[HSE06@PBE] ZrO2, (100) film, about 10 Å thick, with Se for the outermost O: IP = 6.17 eV
[DFT-PBEsol] YScInN3 [Imm2], (010) surface, 4.7 Å film: IP = 3.87 eV